Computed values

[r2SCAN+rVV10] hydroxylated (101) face of α-cristobalite (SiO₂) bearing 4.9 Q³ silanols per nm², etch step (*O)SiF3 + HF(g) + MeOH(g) → *OH + CH3OH(g) + SiF4(g) (HF breaking the last Si-O back bond, with MeOH as the proton's relay; once the site has reacted with 2 HF), 1.63 nm² cell (remark: the saddle may be that of another motion): zero-point correction to the activation barrier (from the adsorbed state) = 0.02 eV, zero-point correction to the transition-state energy (relative to the separated reactants) = 0.18 eV